Computed values

The N(C)–S(C) complex in cubic diamond (carbon) (charge +2, spin 1/2, about C3v symmetry, nucleus: N with 3 C at 1.49 Å and 1 S at 1.98 Å, part of the defect and with the most spin) was studied in r2SCAN on HSE06 geometries, where its ¹⁴N NQCC equals -2.54 MHz and its net unpaired spin inside the atomic Voronoi polyhedron equals 0.445 electrons.
A Ca(Ga) center in wurtzite gallium mononitride (charge +1, spin 1, about Cs symmetry, nucleus: N with 3 Ga at 1.96 to 1.98 Å and 1 Ca at 2.26 Å, with the most spin, mean of 2 alike) was studied in r2SCAN on HSE06 geometries, where its ¹⁴N NQCC equals 2.03 MHz and its net unpaired spin inside the atomic Voronoi polyhedron equals 0.554 electrons.
A Pd(Si) center in beta-trisilicon tetranitride (charge 0, spin 1, about C1 symmetry, nucleus: N with 2 Si at 1.69 Å and 1 Pd at 1.95 Å, 1.95 Å from the atom with the most spin) was studied in r2SCAN on HSE06 geometries (remark: the ground state is unsure; the sign means little, as η is near 1), where its ¹⁴N NQCC equals -1.94 MHz.
Within r2SCAN on HSE06 geometries, the C(B)–V(B) complex in h-boron nitride (P63/mmc, #194) (at the measured lattice, charge -1, spin 1/2, about Cs symmetry, nucleus: N with 2 B at 1.39 Å, with the most spin) is found to have a ¹⁴N NQCC of -0.79 MHz and a net unpaired spin inside the atomic Voronoi polyhedron of 0.455 electrons.
The N(O)–N(O) complex in cassiterite (tin(IV) oxide) (charge +1, spin 1/2, about C1 symmetry, nucleus: N with 1 N at 1.42 Å and 3 Sn at 2.14 to 2.23 Å, part of the defect, 1.42 Å from the atom with the most spin) was studied in HSE06 (remark: this charge is never the stable one; the sign means little, as η is near 1), where its ¹⁴N NQCC equals 4.02 MHz and its electric field gradient asymmetry parameter equals 0.97.
The Ca(Al)–Y(Al) complex in wurtzite aluminium nitride (P63mc, #186) (charge +1, spin 1, about Cs symmetry, nucleus: N with 4 Al at 1.85 to 1.90 Å, 2.79 Å from the atom with the most spin, mean of 2 alike) was studied in r2SCAN on HSE06 geometries (remark: the sign means little, as η is near 1), where its ¹⁴N NQCC equals 0.16 MHz.
The C(Ge)–N(Ge) complex in alpha-germanium (at the measured lattice, charge -2, spin 1/2, about C1 symmetry, nucleus: N with 1 C at 1.24 Å and 1 Ge at 1.86 Å, part of the defect, 4.2 Å from the atom with the most spin) was studied in PBEsol on HSE06 geometries (remark: probably depends on the cell's size; the sign means little, as η is near 1), where its ¹⁴N NQCC equals -2.93 MHz.
Ag on Zn's site next to N on O's site in wurtzite ZnO (P63mc) (charge +1, spin 1/2, about Cs symmetry, nucleus: N with 1 O at 1.27 Å, 1 Zn at 1.99 Å and 1 Ag at 2.12 Å, part of the defect and with the most spin) was studied in r2SCAN on HSE06 geometries (remark: this charge is never the stable one; the ground state is unsure), where its ¹⁴N NQCC equals 2.38 MHz and its net unpaired spin inside the atomic Voronoi polyhedron equals 0.831 electrons.
Within r2SCAN on HSE06 geometries, the N(P)–V(Ga) complex in zinc-blende gallium monophosphide (charge -1, spin 1, about C3v symmetry, nucleus: N with 3 Ga at 1.91 Å, part of the defect, 4.12 Å from the atom with the most spin) is found to have a ¹⁴N NQCC of -3.24 MHz and a net unpaired spin inside the atomic Voronoi polyhedron of 0.005 electrons.
Within r2SCAN on HSE06 geometries, the N(O)–Y(La) complex in hexagonal lanthanum(III) oxide (charge 0, spin 1/2, on the O site with 6 La at a mean 2.73 Å, about Cs symmetry, nucleus: N with 1 Y at 2.69 Å, 5 La at 2.71 to 2.87 Å and 2 O at 3.05 Å, part of the defect and with the most spin) is found to have a ¹⁴N NQCC of 6.07 MHz and a net unpaired spin inside the atomic Voronoi polyhedron of 0.883 electrons.
S on C's site next to interstitial N in 4H-SiC (P63mc) (4H polytype, charge 0, spin 1/2, on the hexagonal site of C, about C1 symmetry, nucleus: N with 1 S at 1.59 Å and 2 Si at 1.71 to 1.73 Å, part of the defect, 3.07 Å from the atom with the most spin) was studied in PBEsol on HSE06 geometries (remark: this charge is never the stable one; the sign means little, as η is near 1), where its ¹⁴N NQCC equals 3.13 MHz.